formula	case	theory	W–Cl separation for the bond that undergoes scission in the reaction [Å]	Mayer bond order of the W–Cl bond broken in the reaction	H–Cl separation for the bond created by the reaction [Å]	Mayer bond order of the H–Cl bond formed in the reaction
exit-channel complex of the gas-phase WO2Cl2 + H → WO2Cl + HCl abstraction	total electron spin 1/2	ωB97X-D3(BJ)	2.56	0.43	1.30	0.90